DFT results

crystal; space group; functional; remark; net spin moment [μB per atom]
Zn3HfPN5; #8; r2SCAN+rVV10; -; 0.0
RbRuO2; #63; DFT-r2SCAN; -; 0.0
BaNi2SiO6; #187; r2SCAN+U; the magnetic order is undecided; 0.0
CoZr3S6; #7; DFT-r2SCAN; -; 0.0